Formula; Space group; Case; Theory; Remark; Result
Hf2Ga; I4/mcm; r2SCAN structure; HSE06 + Boltzmann transport with a constant mean free path; the same calculation in r2SCAN missed its lab check; "apparent carrier concentration from the magnitude of the mean Hall coefficient at 295 K 2.25 ×10²² cm⁻³; Hall mobility per nanometre of carrier mean free path (T = 295 K) 2.25 cm² V⁻¹ s⁻¹"
Al3Sc; Pm-3m; free-standing 1.18 nm thick (111) film, 5 atomic layers, with 3.5 F atoms/nm² adsorbed in an ordered layer on the top face; DFT (r2SCAN); not checked against measurements; [E(slab + n F) − E(slab) − (n/2) E(F2)]/n without ZPE -4.64 eV
gaseous Zn(MeCp); -; name: (methylcyclopentadienyl)zinc; ωB97M-V without VV10//ωB97X-D3(BJ); -; permanent dipole moment (PDM) 0.35 D
SiO2/Si(111) interface; -; "interstitial H (charge -1; 3.0 Å into the Si from the interface; nearest its centre are H at 0.0 Å, Si at 1.7 Å and Si at 2.3 Å) in a stack"; PBEsol on HSE06 geometries; "atoms' shifts narrowly missed their lab check; one small model of the interface"; "defect-induced initial-state Si 2p CLS of a single atom at 1.7 Å from the centre of the defect -0.45 eV; defect-induced initial-state Si 2p CLS of a single atom at 2.3 Å from the centre of the defect -0.45 eV; defect-induced initial-state Si 2p CLS of a single atom at 2.5 Å from the centre of the defect -0.41 eV; mean initial-state Si 2p core-level shift (CLS) in binding energy due to the defect for 3 atoms at 2.6 Å from its centre -0.45 eV; defect-induced initial-state Si 2p CLS of a single atom at 2.7 Å from the centre of the defect -0.47 eV; mean initial-state Si 2p core-level shift (CLS) in binding energy due to the defect for 3 atoms at 2.9 Å from its centre -0.33 eV"
diamond-cubic germanium; -; nearest-neighbor N_Ge–O_i pair, at the measured lattice, charge -1, atom: N with 3 Ge at 1.90 to 1.95 Å, part of the defect; HSE06 ΔSCF on r2SCAN geometries; "such values missed their lab check; one k-point can split like atoms by about 0.3 eV"; N 1s core-level binding energy shift relative to substitutional N on the Ge site in charge state -1 -0.09 eV
the gas-phase dissociative ionization e⁻ + Ti(OMe)2 → Ti(OMe) + OCH3⁺ (rearranged) + 2 e⁻; -; -; ωB97M-V//ωB97X-D3(BJ); "not checked against measurements; unsure, as CCSD(T) disagrees; a ground state's spin is unsure"; thermodynamic threshold energy at 0 K 12.05 eV
surface reaction RuF5* + Al* → RuF4* + AlF* on the Al-terminated RuAl(100) surface; -; -; harmonic transition-state theory on RPBE//rev-vdW-DF2; "the saddle is only one stage's, and another may be higher; DFT didn't follow the whole path"; "log10 k_fwd (s⁻¹ per site, unit coverages) at 200 °C 7.5; log10 k_fwd (s⁻¹ per site, unit coverages) at 300 °C 8.4; log10 k_fwd (s⁻¹ per site, unit coverages) at 400 °C 9.0; lg(k_rev/s⁻¹) at 300 °C, site-normalised, unit coverages -7.0"
zinc blende gallium(III) antimonide; -; Hf_Ga; r2SCAN+rVV10; -; "QTAIM charge of the Hf atom with the defect in the +1 charge state 1.59 e; QTAIM charge of the Hf atom with the defect in the 0 charge state 1.47 e; QTAIM charge of the Hf atom with the defect in the -1 charge state 1.36 e"
diamond cubic elemental silicon; -; Ta_i, charge 0, spin 1/2, about C3v symmetry, nucleus: Si with 4 Si at 2.32 to 2.40 Å and 1 Ta at 2.52 Å, 2.52 Å from the atom with the most spin; PBEsol on HSE06 geometries; sensitive to the k-mesh; net unpaired spin inside the atomic Voronoi polyhedron 0.026 electrons
Rh(111) with 1/4 ML of substitutional Ru in the topmost layer; -; -; DFT-PBEsol; the added element's arrangement is assumed; "d-band centroid of outermost-layer Rh measured from the Fermi level -1.92 eV; d-band centroid of outermost-layer Ru measured from the Fermi level -1.51 eV"
am-InGaZnO4; -; "O atom (neighbours In at 2.08 Å (which has 5 O), In at 2.17 Å (5 O), In at 2.19 Å (5 O), Zn at 2.25 Å (5 O); 2.54 Å from the defect) at an O vacancy (charge +1; the missing O was bonded to 3 In and 1 Ga; nearest metals In at 2.1 Å, In at 2.3 Å, Ga at 2.3 Å, In at 2.5 Å and Ga at 3.4 Å)"; HSE06 on r2SCAN geometries; "a learned potential made the glass; it may ionize in a larger cell; this form is never the stable one in HSE06"; "N_s↑ − N_s↓ in the atom's PAW sphere 0.009 electrons; on-site p spin magnetisation within the PAW radius 0.020 electrons"
hydroxylated m-HfO2(-111) slab with 2.3 singly coordinated and 2.3 bridge-bonded OH groups per nm² of surface; -; "C atom (bonded to 3 H and C; one of 3 alike) of intact adsorbed NEt3, coverage 0.76 × 10¹⁴ cm⁻²"; HSE06 ΔSCF on r2SCAN+rVV10 geometries; its lab check passed, but had no case like this; C 1s XPS peak position on a binding-energy scale zeroed at the adsorbate-free surface's vacuum level and calibrated with one measured line 290.32 eV
α-aluminum(III) oxide; R-3c; Cr_Al; r2SCAN with HSE06 band edges; "less sure for a partly filled d or f shell; the carriers may be the host's own; a charge may not be stable; the host's gap may be too narrow; this method missed its lab check"; "(2+/1+) thermodynamic transition level above the valence band edge 0.86 eV; (2+/1+) thermodynamic transition level below the conduction band edge 7.25 eV"
Sc-doped tetragonal (P42/nmc) ZrO2 with Sc on 6.25% of cation sites and compensating vacancies on 1.56% of O sites; -; in-plane lattice fixed to the polar phase's (001) plane at -2% biaxial strain, most stable orientation of this phase, one Zr30Sc2O63 special quasirandom structure; r2SCAN+rVV10; -; "density (ρ) 6.089 g/cm3; effective frequency of the polar phonons 249 1/cm"
aluminium; Fm-3m; cleavage fracture along a (111) sheet of C_i defects, C coverage 3.63 atoms nm⁻² or 1 per 4 primitive 1×1 cells, no net cell charge, cleavage through a 2.30 Å interlayer gap; DFT (r2SCAN); -; "rigid decohesion energy at an opening of 2.2 Å 1.975 J/m^2; energy per unit area to pull the two halves far apart without relaxation 2.247 J/m^2"
TiF on the Si-terminated C49-TiSi2(021) surface (a < c < b); -; -; RPBE//rev-vdW-DF2; the same calculation in rev-vdW-DF2 missed its lab check; formation energy, ΔE_form, using solid Ti, HF gas and H2 gas as references -2.55 eV